| Formula | Symmetry | Functional | Result |
|---|---|---|---|
| NaAcSiSe4 | P21/m | r²SCAN+rVV10 | field gradient Vzz (Si) -1.03 ×10²¹ V/m²; field gradient's asymmetry (Si) 0.76 |
| Rb$_2$AlNp$_3$O$_{12}$ | #12 | r²SCAN+U | field gradient Vzz (Rb) 0.48 ×10²¹ V/m²; field gradient's asymmetry (Rb) 0.39; quadrupole coupling size (Rb) 1.56 MHz; highest NQR line (Rb) 0.801 MHz; field gradient Vzz (Al) 0.41 ×10²¹ V/m²; field gradient's asymmetry (Al) 0.37 |
| Ca3AuSn2 | P4/mmm | r²SCAN | field gradient Vzz (Sn) -23.3 ×10²¹ V/m²; field gradient's asymmetry (Sn) 0.00 |
| Ra(XeF$_2$)$_5$(AsF$_6$)$_2$ | #69 | r²SCAN | field gradient Vzz (Ra) -10.4 ×10²¹ V/m²; field gradient's asymmetry (Ra) 0.55; field gradient Vzz (As) 2.81 ×10²¹ V/m²; field gradient's asymmetry (As) 0.06; quadrupole coupling size (As) 21.1 MHz; highest NQR line (As) 10.6 MHz |
| CsLuTe$_3$O$_8$ | #148 | r²SCAN | field gradient Vzz (Cs) -8.97 ×10²¹ V/m²; field gradient's asymmetry (Cs) 0.00; quadrupole coupling size (Cs) 0.744 MHz; highest NQR line (Cs) 0.159 MHz; field gradient Vzz (Te) -50.3 ×10²¹ V/m²; field gradient's asymmetry (Te) 0.66 |
| Cu2Cr2O7 | C2/c | r²SCAN+U | field gradient Vzz (Cu) 12.4 ×10²¹ V/m²; field gradient's asymmetry (Cu) 0.98; quadrupole coupling size (Cu) 65.8 MHz; highest NQR line (Cu) 37.8 MHz; field gradient Vzz (Cr) -5.59 ×10²¹ V/m²; field gradient's asymmetry (Cr) 0.26 |
| La$_3$Rh$_7$Cu$_2$ | #166 | r²SCAN | field gradient Vzz (Cu) -4.52 ×10²¹ V/m²; field gradient's asymmetry (Cu) 0.00; quadrupole coupling size (Cu) 24.0 MHz; highest NQR line (Cu) 12.0 MHz |
| HfPSe | P4/nmm | r²SCAN+rVV10 | field gradient Vzz (Hf) 4.06 ×10²¹ V/m²; field gradient's asymmetry (Hf) 0.00; quadrupole coupling size (Hf) 331 MHz; highest NQR line (Hf) 70.8 MHz; field gradient Vzz (P) -8.39 ×10²¹ V/m²; field gradient's asymmetry (P) 0.00 |
| BaSn$_2$VF$_8$ | #2 | r²SCAN+U | field gradient Vzz (V) -2.13 ×10²¹ V/m²; field gradient's asymmetry (V) 0.11; quadrupole coupling size (V) 2.67 MHz; highest NQR line (V) 0.572 MHz |
| HfTi2NiCu2Al3 | Amm2 | r²SCAN | field gradient Vzz (Cu) -3.39 ×10²¹ V/m²; field gradient's asymmetry (Cu) 0.15; quadrupole coupling size (Cu) 18.1 MHz; highest NQR line (Cu) 9.06 MHz |
| Ti$_7$Ga$_2$ | #164 | r²SCAN | field gradient Vzz (Ga) 3.00 ×10²¹ V/m²; field gradient's asymmetry (Ga) 0.00; quadrupole coupling size (Ga) 12.4 MHz; highest NQR line (Ga) 6.21 MHz |
| Ca$_2$ZnO$_3$ | #71 | r²SCAN | field gradient Vzz (Ca) -0.48 ×10²¹ V/m²; field gradient's asymmetry (Ca) 0.51; quadrupole coupling size (Ca) 0.472 MHz; highest NQR line (Ca) 0.099 MHz; field gradient Vzz (Zn) 3.86 ×10²¹ V/m²; field gradient's asymmetry (Zn) 0.49 |
| K$_2$BiCrSe$_4$ | #10 | r²SCAN+rVV10 | field gradient Vzz (Bi) 2.83 ×10²¹ V/m²; field gradient's asymmetry (Bi) 0.41; quadrupole coupling size (Bi) 28.8 MHz; highest NQR line (Bi) 4.74 MHz; field gradient Vzz (Cr) -0.88 ×10²¹ V/m²; field gradient's asymmetry (Cr) 0.90 |
| Ca$_3$AgHf$_3$F$_{20}$ | #176 | r²SCAN | field gradient Vzz (Hf) 10.7 ×10²¹ V/m²; field gradient's asymmetry (Hf) 0.56; quadrupole coupling size (Hf) 872 MHz; highest NQR line (Hf) 181 MHz |
| Cs$_2$PbNb$_6$Br$_{18}$ | #148 | r²SCAN+rVV10 | field gradient Vzz (Cs) 3.08 ×10²¹ V/m²; field gradient's asymmetry (Cs) 0.00; quadrupole coupling size (Cs) 0.256 MHz; highest NQR line (Cs) 0.055 MHz; field gradient Vzz (Pb) -0.66 ×10²¹ V/m²; field gradient's asymmetry (Pb) 0.00 |
| Mn2(SO4)3 | R-3 | r²SCAN+U | field gradient Vzz (S) 3.06 ×10²¹ V/m²; field gradient's asymmetry (S) 0.91; quadrupole coupling size (S) 5.13 MHz; highest NQR line (S) 2.90 MHz |